Simulation summary

r2SCAN gives the neutral In vacancy (site 4 of 5) in In7AlAs8 (#25) (32-atom simulation cell) a mean outward relaxation of the nearest neighbours around the defect of -0.240 angstrom and a maximum change in position of a host atom of 0.394 angstrom.